At the ωB97M-V//r2SCAN+rVV10 level, acetone adsorbed on dried amorphous SiO2, with strained, exposed Si and 1.4 free OH per nm² (coverage 0.69 per nm², intact) (remark: the same calculation in r2SCAN+rVV10 missed its lab check; one small patch, and a learned potential made the glass; the surface is metastable, as it has a lower form; at best metastable, as a reacted form is lower in r2SCAN+rVV10) shows an electronic adsorption energy ΔE_ads, exothermic negative of -1.38 eV. At the r2SCAN+rVV10//rev-vdW-DF2 level, Al(N(CH3)2)3 adsorbed on Al-terminated γ-TiAl(110) (remark: the same calculation in rev-vdW-DF2 missed its lab check; the slab's lower magnetic state isn't used) shows an adsorbate binding energy (negative = attractive) of -2.90 eV and a formation energy relative to Al(s), CH4(g), NH3(g) and H2(g) of 2.82 eV. At the RPBE-D3//r2SCAN+rVV10 level, EtI adsorbed on bare α-MoO3(010) (coverage 0.77 per nm², intact) (remark: not checked against measurements) shows an electronic adsorption energy ΔE_ads, exothermic negative of -0.32 eV. According to RPBE-D3//r2SCAN+rVV10, HCl adsorbed on the clean β-Si3N4(0001) surface (coverage 0.67 per nm², intact) (remark: not checked against measurements; the surface is metastable, as it has a lower form; at best metastable, as a reacted form is lower in r2SCAN+rVV10) has an electronic adsorption energy ΔE_ads, exothermic negative of -0.57 eV. At the rev-vdW-DF2//r2SCAN+rVV10 level, ClF3 over fluorinated rutile TiO2(110) bearing F at 5.2 nm⁻² in terminal and 5.2 nm⁻² in bridging sites (coverage 0.87 per nm², intact) (remark: not checked against measurements; depends on the slab's thickness; the surface is metastable, as it has a lower form) shows an electronic adsorption energy ΔE_ads, exothermic negative of -0.23 eV. According to RPBE, Ru(0001) with adsorbed CH3 and no other surface species or termination layer (coverage 0.99 per nm², intact) (remark: the same calculation in r2SCAN+rVV10 missed its lab check) has an electronic adsorption energy ΔE_ads, exothermic negative of -1.82 eV. According to rev-vdW-DF2//r2SCAN+rVV10, H2 adsorbed on Cl-terminated Si(100)-(2×1) with one Cl per dimer atom (coverage 0.85 per nm², intact) (remark: not checked against measurements) has an electronic adsorption energy ΔE_ads, exothermic negative of -0.04 eV. At the RPBE-D3//r2SCAN+rVV10 level, hydroxylated β-Ga2O3(010) (5.8 terminal + 5.8 bridging OH per nm²) with adsorbed N2O (coverage 0.73 per nm², intact) (remark: not checked against measurements) shows an electronic adsorption energy ΔE_ads, exothermic negative of -0.25 eV.